Computed values

BaNbO6PbZr (I4/mmm) | RPBE (remark: doubtful: it includes the strain energy of another functional's geometry) | ΔE_mix vs. P4/mmm BaPbNb2O6 and P4/mmm BaPbZr2O6 16.00 meV atom⁻¹